[DFT-HSE06] Ba8Sb5Te (I-4, No. 82), neutral Ba vacancy (V_Ba) (site 2 of 2), relative to the pure elements, supercell of 28 atoms (remark: doubtful: it includes the strain energy of another functional's geometry): defect formation energy = 4.17 eV
[DFT-PBEsol] GeO2(001) slab (C2/m, No. 12), 6.0 Å thick film: electron affinity (EA) = 5.62 eV
[DFT-HSE06] Ta3Ti2V2C7 (R-3m, No. 166): density of states N(E) averaged over approximately E_F ± 0.4 eV = 0.264 states/eV per atom
[HISS] Co2Pd7Ni5 (P3m1, No. 156), Ag dopant on a Ni site (Ag_Ni) (site 5 of 5), with 20% silver (remark: doubtful: the cell isn't fully relaxed): density of states N(E) averaged over approximately E_F ± 0.4 eV = 0.409 states/eV per atom, near-E_F spin polarization = -43.91 %, total spin moment per cell = 10.48 μB, maximum local spin moment = 1.962 μB
[HISS+SOC] FrSnAs(10-10) slab (P63mc, No. 186), 11.0 Å thick film (remark: doubtful): electron work function = 2.68 eV
[vdW-DF-cx] Zr2TiGa2 (C2/m, No. 12), Mo dopant on a Ti site (Mo_Ti), substituted fraction x = 1/7 (remark: doubtful: it includes the strain energy of another functional's geometry): energy of substitution = 0.49 eV
[BEEF-vdW] TiNb2Cu (P4mm, No. 99): density of states N(E) averaged over approximately E_F ± 0.2 eV = 0.971 states/eV per atom, mean Fermi velocity ⟨v_F⟩ = 3.273 10⁵ m/s
[DFT-r2SCAN] Nb4VMn5 (P4/mmm), (101) surface, 8.8 Å film: theoretical E_gap = 0.00 eV
[r2SCAN+rVV10] C15 NbCo2, Ga dopant on a Co site (Ga_Co), substituted fraction x = 1/16: density of states N(E) averaged over approximately E_F ± 0.4 eV = 1.346 states/eV per atom
[r2SCAN-L] V2NAs (P63/mmc) (remark: doubtful: it includes the strain energy of another functional's geometry): formation energy per atom = -0.79 eV per atom
[PET-OMat-S (machine-learned potential)] MnAl (Pm-3m, No. 221), Zr dopant on a Mn site (Zr_Mn), substituted fraction x = 1/16: energy of substitution = 1.14 eV
[DFT-PBEsol] Co2CuAg4Al (P4mm, No. 99): magnetic moment per atom = 0.21 Bohr magnetons per atom